Simulation summary

* the gas-phase reaction GeCl2(thf) → GeCl2 + THF, thf: tetrahydrofuran: r²SCAN-D4//PBE0-D3(BJ) (remark: not checked against measurements) bond dissociation energy at 298 K (as an enthalpy) 77.7 kJ mol⁻¹
* gas-phase reaction Co(MeCp)(CO)2 → Co(MeCp)(CO) + CO: ωB97M(2)//PBE0-D3(BJ) (remark: this method missed its lab check; far from the other functionals) bond dissociation energy at 298 K (as an enthalpy) 305.5 kJ mol⁻¹